compound; symmetry; method; result
tetragonal Sc₂Ag₂In; P4/mbm, no. 127; r2SCAN; "stiffness coefficient c11 137 GPa; stiffness coefficient c12 62.9 GPa; stiffness coefficient c13 68.2 GPa; stiffness coefficient c33 102 GPa; stiffness coefficient c44 49.8 GPa; stiffness coefficient c66 40.6 GPa"
trigonal ordered Mg₀.₅Zn₀.₅MoN₂; P3̄m1, no. 164; r2SCAN + SOC; "magnitude of the valence-band spin splitting 0.00 meV; valence-band spin-splitting coefficient α 0.00 eV Å; SOC-induced conduction-band spin splitting 0.00 meV; linear spin-splitting coefficient of the conduction band 0.00 eV Å"
rhombohedral Ag₂GaBi; R3̄m, no. 166; r2SCAN; "unscreened intraband plasma energy 6.81 eV; minimum principal-axis bare plasma energy ħω_p,min 6.61 eV; lowest plasmon frequency 10.69 eV; negative of the ratio of the real to the imaginary part of the permittivity at 633 nm 0.88; solar absorptance of an opaque sample 27 %; T_lum (film thickness 10 nm) 24 %"
tetragonal Cu₉Zn₂Ga; P4/mmm, no. 123; r2SCAN; electronic DOS at the Fermi energy 0.27 per eV per atom
MgCrO4; C2/m; r2SCAN; "Cr 3d orbital occupancy per atom 3.9; occupied Cr 3d band centre relative to the VBM -3.87 eV; O 2p orbital occupancy per atom 4.8; occupied O 2p band centre relative to the VBM -2.34 eV"
orthorhombic BaCeCuSeS₂; Cmcm, no. 63; r2SCAN+rVV10; "size of the S NMR quadrupolar coupling CQ 8.83 MHz; highest-frequency S NQR line 4.41 MHz"
rhombohedral Ag₃CuSb₃Se₈; R3̄m, no. 166; HSE06; computed bandgap 0.0 eV
cubic Pb₄P₆N₁₂S; I4̄3m, no. 217; r2SCAN; "stiffness coefficient c11 219 GPa; stiffness coefficient c12 123 GPa; stiffness coefficient c44 76.5 GPa"
Zr2ON2; P1; HSE06; "computed minimum direct band gap 3.00 eV; computed Eg^SOC 2.95 eV"
Ti2RuPdSb2; I-42d; r2SCAN; "Ti 3d orbital occupancy per atom 2.8; occupied Ti 3d band centre relative to the VBM -1.60 eV; Ru 4d orbital occupancy per atom 7.6; occupied Ru 4d band centre relative to the VBM -2.25 eV; Pd 4d orbital occupancy per atom 9.2; occupied Pd 4d band centre relative to the VBM -4.13 eV"
rhombohedral Ti₂Ir₃Ga₂; R3̄m, no. 166; r2SCAN; "size of the Ga NMR quadrupolar coupling CQ 29.2 MHz; highest-frequency Ga NQR line 14.6 MHz"
orthorhombic LaPd₂Ga; Pnma, no. 62; r2SCAN; "real part of the dielectric function at 633 nm -0.52; Im(ε) at 633 nm 19"
tetragonal Ba₂Au₃Ga₄Sb; P4̄m2, no. 115; r2SCAN; "interband part of Im ε(ω) at a photon energy of 0.5 eV 68; interband part of Im ε(ω) at a photon energy of 0.75 eV 60; interband part of Im ε(ω) at a photon energy of 1 eV 46; interband part of Im ε(ω) at a photon energy of 1.25 eV 32; interband part of Im ε(ω) at a photon energy of 1.5 eV 24; interband part of Im ε(ω) at a photon energy of 2 eV 19"
orthorhombic manganese phosphide; -; r2SCAN; "stiffness coefficient c44 113 GPa; stiffness coefficient c55 138 GPa; stiffness coefficient c66 138 GPa"
Ba3InSn2O9; P-3m1; r2SCAN; "Curie point 83 K; magnetic transition temperature from mean-field theory (MFT) 108 K; asymptotic Curie temperature 108 K; spin wave (SW) bandwidth WSW 498 meV"
Mg30MnNbO32; P4/mmm; r2SCAN+U; "size of the Nb NMR quadrupolar coupling CQ 2.93 MHz; highest-frequency Nb NQR line 0.488 MHz"
monoclinic KCuSbBr₆; C2, no. 5; r2SCAN+U+rVV10; formation energy from the elements -0.8 eV atom⁻¹
ScZnGa; Imm2; r2SCAN; "magnetic polarization J 0.035 T; electron spin polarisation at εF 14 %"
tetragonal CaCuGa₂Al; I4̄m2, no. 119; r2SCAN; electronic DOS at the Fermi energy 0.36 per eV per atom
trigonal cobalt tantalate (CoTa₂O₆); P321, no. 150; r2SCAN+U; magnetic polarization J 0.12 T
tetragonal MgTaN₂; P4/mmm, no. 123; r2SCAN; "real part of the dielectric function at 633 nm -4.8; Im(ε) at 633 nm 0.82"
tetragonal Hf₂NiZn; P4/mmm, no. 123; r2SCAN; "unscreened intraband plasma energy 3.33 eV; minimum principal-axis bare plasma energy ħω_p,min 2.39 eV; lowest plasmon frequency 15.23 eV; solar absorptance of an opaque sample 45 %; T_lum (film thickness 10 nm) 27 %; hyperbolic spectral bandwidth Δ(ħω) 0.00 eV"
monoclinic Rb₂CeSb₂O₆; C2/m, no. 12; r2SCAN+rVV10; "Vzz(Sb) -32.4 ×10²¹ V/m²; EFG asymmetry parameter η at the Sb site 0.01; size of the Sb NMR quadrupolar coupling CQ 426 MHz; highest-frequency Sb NQR line 128 MHz"
hexagonal CrMoN₂; P6₃/mmc, no. 194; r2SCAN; "G-modulus 165 GPa; Young's modulus E 413 GPa; Poisson's ratio σ 0.25; mass density 7.67 g/cm^3; bulk modulus 272 GPa; elastic anisotropy (universal index) 0.37"